Task: estimate the DFT-LDA result for HgS (space group Pnma).
Answer: hole effective mass (harmonic mean over directions) 0.734 mₑ

Task: estimate the r²SCAN+D3(BJ) result for a nanosheet of WMo2S6 (space group Cm) (2-layer slab).
Answer: hole effective mass (harmonic mean over directions) 1.145 mₑ

Q: What does r2SCAN meta-GGA give for a nanosheet of WMo2Se4Te2 (space group Cm) (1-layer-thick film)?
A: The hole effective mass (harmonic mean over directions) is 0.599 mₑ.

Q: What does GAM give for BeZn4S5 (space group R3m)?
A: The hole effective mass (harmonic mean over directions) is 0.512 mₑ.

Q: What does OFR2 give for SrSn2Se3 (space group P-3m1)?
A: The hole effective mass (harmonic mean over directions) is 0.202 mₑ.

Task: estimate the PBEsol+D3 result for Li4SnPbI8 (space group P-1).
Answer: hole effective mass (harmonic mean over directions) 0.549 mₑ

Q: What does MVS give for MgTl2SiTe2Se2 (space group C2)?
A: The hole effective mass (harmonic mean over directions) is 0.504 mₑ.

Task: estimate the rev-vdW-DF2 result for a nanosheet of CdI2-type HfSe2 (4-layer slab).
Answer: hole effective mass (harmonic mean over directions) 0.180 mₑ